interface model of orthorhombic Hf0.5Zr0.5O2(100) on a-SiO2, interstitial H (charge -1; 3.4 Å into the orthorhombic Hf0.5Zr0.5O2 from the interface; nearest its centre are H at 0.0 Å, Zr at 2.0 Å and Hf at 2.0 Å) in a stack by PBEsol on HSE06 geometries (remark: atoms' shifts narrowly missed their lab check; one small model of the interface; the alloy is an ordered stand-in) → initial-state Zr 3d binding-energy shift caused by the defect (one atom 2.0 Å from the defect's centre) -0.39 eV, initial-state Hf 4f binding-energy shift caused by the defect (one atom 2.0 Å from the defect's centre) -0.31 eV, initial-state O 1s binding-energy shift caused by the defect (one atom 2.1 Å from the defect's centre, the lower in value of 2 sorts there) -0.39 eV, initial-state O 1s binding-energy shift caused by the defect (one atom 2.1 Å from the defect's centre, the higher in value of 2 sorts there) -0.18 eV, initial-state O 1s binding-energy shift caused by the defect (mean over 2 atoms 2.3 Å from the defect's centre) -0.03 eV, initial-state O 1s binding-energy shift caused by the defect (one atom 2.4 Å from the defect's centre) -0.20 eV